When substitutional Ni on the In site in bixbyite indium(III) oxide (S₆-symmetric In site, charge -1, 2 unpaired electrons, free-carrier scattering excluded) is calculated with HSE06 (partly with r²SCAN force constants) + T-matrix and Boltzmann transport (remark: the same calculation in r2SCAN missed its lab check on dopants that give free carriers; the defect's scattering is probably a little low; leaves out scattering by the defect's spin or reorientation), the phonon thermal conductivity at 300 K and a defect density of 1 × 10¹⁷ cm⁻³ is 12.8 W/m·K, the κ_lat(300 K) at a defect concentration of 1×10¹⁸ cm⁻³ is 12.8 W/m·K, the κ_L at 300 K with 1 × 10¹⁹ defects/cm³ is 12.7 W/m·K, the κ_latt(300 K) at a defect concentration of 1×10²⁰ cm⁻³ is 12.3 W/m·K and the κ_ph (T = 300 K, n_def = 1 × 10²¹ cm⁻³) is 10.3 W/m·K.
We ran HSE06 (partly with r²SCAN force constants) + T-matrix and Boltzmann transport on interstitial Ni in wurtzite AlN [P63mc] (charge +1, 1 unpaired electron, no free-carrier scattering, 1e20 defects/cm³, averaged over directions) (remark: the same calculation in r2SCAN missed its lab check on dopants that give free carriers; the defect's scattering is probably a little low; leaves out scattering by the defect's spin or reorientation) and found that its LTC at 300 K with the defect modelled as massless and altering only the interatomic force constants is 123 W/m·K.